* CuAu-ordered CuAlSe2 (P-4m2), +1.6% uniaxial strain along [110]: DFT-LDA lowest optical phonon at the zone centre (negative if imaginary) 51.71 cm⁻¹
* BAl$_{4}$N$_{2}$As$_{3}$ (No. 119): DFT (r2SCAN) lowest optical phonon at the zone centre (negative if imaginary) 90.94 cm⁻¹
* TiNb$_{2}$Mn$_{3}$ (No. 123), uniaxially strained by +1% along [100]: SevenNet-l3i5 (machine-learned potential) lowest optical phonon at the zone centre (negative if imaginary) 79.93 cm⁻¹
* HfThCl8 (I-4m2), +1% biaxial strain in the (110) plane: DFT (r2SCAN) lowest optical phonon at the zone centre (negative if imaginary) 35.70 cm⁻¹, mean electronic relative permittivity 3.793, long-wavelength refractive index (mean over directions) 1.948
* Sn$_{2}$Ge$_{5}$C (No. 35), (100) plane strained biaxially by -0.8%: PET-OMat-S (machine-learned potential) lowest optical phonon at the zone centre (negative if imaginary) 52.19 cm⁻¹
* Fr$_{2}$PdH$_{6}$ (No. 225): DFT (PBEsol) lowest optical phonon at the zone centre (negative if imaginary) 43.62 cm⁻¹, mean electronic relative permittivity 3.023, long-wavelength refractive index (mean over directions) 1.739, birefringence (extraordinary less ordinary index) 0.000
* RbCaH$_{2}$F (No. 123): WC lowest optical phonon at the zone centre (negative if imaginary) 14.22 cm⁻¹
* SrCaMg4Ga2Sn2 (Amm2): PET-MAD-S 1.6 (machine-learned potential) lowest optical phonon at the zone centre (negative if imaginary) 77.14 cm⁻¹
* Au3NbTe4 (P-43m): DFT (PBEsol) lowest optical phonon at the zone centre (negative if imaginary) 37.76 cm⁻¹, birefringence (extraordinary less ordinary index) 0.000
* Sr$_{2}$Y$_{2}$NaAgSe$_{6}$ (No. 38): DFT (r2SCAN) lowest optical phonon at the zone centre (negative if imaginary) 31.12 cm⁻¹
* ZrCo$_{2}$P$_{2}$ (No. 164), 1.5 GPa: DFT (r2SCAN) lowest optical phonon at the zone centre (negative if imaginary) 174.3 cm⁻¹
* Zn$_{2}$In$_{3}$ (No. 164): DFT (PBEsol) lowest optical phonon at the zone centre (negative if imaginary) 59.51 cm⁻¹